According to r²SCAN, HfO₂ (Pca2₁) (film orientation (001), biaxial strain +2%, domain state: single, tensor axes: 1 = long axis, 3 = P direction from the fluorite reference) (remark: not checked against measurements) has a piezoelectric constant e33 of -2.03 C/m², a piezoelectric constant e31 of -3.40 C/m², a piezoelectric constant e32 of -1.88 C/m², a piezoelectric constant e15 of -0.67 C/m² and a piezoelectric constant e24 of 0.40 C/m².
According to LDA, wurtzite GaN with Gd on 8.33% of the cation sites ((0001) film at -1% biaxial strain, one quasi-random Ga44Gd4N48 cell, single domain) (remark: not checked against measurements) has a piezoelectric constant e33 of 0.92 C/m², a piezoelectric constant e31 of -0.59 C/m², a piezoelectric constant e15 of -0.39 C/m² and a piezoelectric constant e31,f of a clamped film of -0.90 C/m².
According to r²SCAN+rVV10, polar orthorhombic (space group No. 29) HfO₂ co-substituted with La (12.5% of cation sites) and Ti (6.25% of cation sites) plus compensating O-site vacancies (3.12% of O sites) (zero external stress, one Hf₂₆La₄Ti₂O₆₂ SQS supercell, one domain, index 1 for the long axis and 3 for the polar axis, pointing along P relative to fluorite) (remark: not checked against measurements; the polar phase is strongly distorted; functionals disagree widely) has a piezoelectric constant e33 of -0.98 C/m².
At the LDA level, polar orthorhombic (space group No. 29) ZrO₂ co-substituted with Gd (12.5% of cation sites) and Si (6.25% of cation sites) plus compensating O-site vacancies (3.12% of O sites) (zero external stress, one Zr₂₆Gd₄Si₂O₆₂ SQS supercell, one domain, index 1 for the long axis and 3 for the polar axis, pointing along P relative to fluorite) (remark: not checked against measurements; the polar phase is strongly distorted; functionals disagree widely) shows a piezoelectric constant e33 of -0.68 C/m².
At the r²SCAN level, B4 Al₀.₈₃Sc₀.₁₇N with 4.17% cation deficiency and 4.17% nitrogen deficiency in the form of charge-compensating vacancies (zero pressure, one Al₃₈Sc₈N₄₆ SQS, single-domain state) shows a piezoelectric constant e33 of 2.09 C/m², a piezoelectric constant e31 of -0.73 C/m², a piezoelectric constant e15 of -0.25 C/m² and a piezoelectric constant e31,f of a clamped film of -1.77 C/m².
According to HSE, wurtzite-structure ZnO containing 25 at.% lithium and 25 at.% boron relative to total cations (zero pressure, one Zn₂₄Li₁₂B₁₂O₄₈ SQS, single-domain state) (remark: not checked against measurements) has a piezoelectric constant e33 of 0.63 C/m², a piezoelectric constant e31 of -0.54 C/m², a piezoelectric constant e15 of -0.29 C/m² and a piezoelectric constant e31,f of a clamped film of -0.83 C/m².
According to r²SCAN+rVV10, Sr-doped polar orthorhombic HfO₂ (Pca2₁) with Sr on 3.12% of cation sites and charge-compensating vacancies on 1.56% of O sites (Hf₃₁SrO₆₃ SQS (one configuration), (001) film, in-plane strain -1% biaxial, single domain, long axis labelled 1, polarization axis labelled 3 with its sense taken from the fluorite parent) (remark: not checked against measurements) has a piezoelectric constant e33 of -1.13 C/m², a piezoelectric constant e31 of -1.10 C/m², a piezoelectric constant e32 of -1.53 C/m², a piezoelectric constant e15 of -0.13 C/m² and a piezoelectric constant e24 of 0.62 C/m².
At the GGA-PBEsol level, polar orthorhombic (Pca21) ZrO2 with Pb on 3.12% of the cation sites and compensating vacancies on 1.56% of the O sites (stress-free, one quasi-random Zr31PbO63 cell, single domain, axis 1 the long one and 3 along the polarization as counted from fluorite) (remark: not checked against measurements) shows a piezoelectric constant e33 of -1.46 C/m², a piezoelectric constant e31 of -1.56 C/m², a piezoelectric constant e32 of -1.91 C/m², a piezoelectric constant e15 of -0.25 C/m² and a piezoelectric constant e24 of 0.75 C/m².
At the GGA-PBEsol level, wurtzite-structure AlN containing 8.33 at.% calcium and 8.33 at.% zirconium relative to total cations ((0001) film, equibiaxial strain +2%, one SQS realization (Al₄₀Ca₄Zr₄N₄₈), single polarization domain) (remark: not checked against measurements) shows a piezoelectric constant e33 of 2.40 C/m², a piezoelectric constant e31 of -0.59 C/m², a piezoelectric constant e15 of -0.23 C/m² and a piezoelectric constant e31,f of a clamped film of -1.82 C/m².
According to LDA, wurtzite-structure Al₀.₆₇Sc₀.₃₃N containing 2.08 at.% calcium and 2.08 at.% silicon relative to total cations (zero pressure, one Al₃₀Sc₁₆SiCaN₄₈ SQS, single-domain state) (remark: not checked against measurements) has a piezoelectric constant e33 of 2.80 C/m², a piezoelectric constant e31 of -0.76 C/m², a piezoelectric constant e15 of -0.28 C/m² and a piezoelectric constant e31,f of a clamped film of -2.84 C/m².
According to r²SCAN, polar orthorhombic (Pca21) Hf0.5Zr0.5O2 with Al on 6.25% of the cation sites and compensating vacancies on 1.56% of the O sites ((001) film at -2% biaxial strain, one quasi-random Hf15Zr15Al2O63 cell, single domain, axis 1 the long one and 3 along the polarization as counted from fluorite) (remark: not checked against measurements) has a piezoelectric constant e33 of -0.67 C/m², a piezoelectric constant e31 of -1.19 C/m², a piezoelectric constant e32 of -1.57 C/m², a piezoelectric constant e15 of -0.20 C/m² and a piezoelectric constant e24 of 0.99 C/m².
According to r²SCAN, layer-ordered wurtzite AlN with B on 25% of cation sites, all in every second (0001) cation layer (Al₃₆B₁₂N₄₈ supercell, cell relaxed to zero stress, no domain walls) (remark: not checked against measurements) has a piezoelectric constant e33 of 1.48 C/m², a piezoelectric constant e31 of -0.36 C/m², a piezoelectric constant e15 of -0.16 C/m² and a piezoelectric constant e31,f of a clamped film of -0.77 C/m².